DFT results

Br$_{6}$SnV$_{2}$ in P2/m, monoclinic | r²SCAN+rVV10 | magnetic moment per atom 0.00 μB/atom
O$_{12}$SnV$_{4}$ in C2, monoclinic | HSE06 hybrid DFT | magnetic moment per atom 0.00 μB/atom
C$_{2}$Sc$_{2}$Ta in P$\bar{3}$m1, trigonal | r2SCAN meta-GGA | magnetic moment per atom 0.00 μB/atom
Ni$_{2}$OZr$_{4}$ in Fd$\bar{3}$m, cubic | r2SCAN meta-GGA (remark: the magnetic order is undecided) | magnetic moment per atom 0.10 μB/atom
F$_{5}$H$_{4}$Li in I4/m, tetragonal | r²SCAN+rVV10 | magnetic moment per atom 0.00 μB/atom
metaarsenic acid in P$\bar{1}$, triclinic | r²SCAN+D4 | magnetic moment per atom 0.00 μB/atom
CFe$_{2}$ScSi in Cmcm, orthorhombic | r2SCAN meta-GGA | magnetic moment per atom 0.00 μB/atom
cesium metagermanate in Cmcm, orthorhombic | HSE06 hybrid DFT | magnetic moment per atom 0.00 μB/atom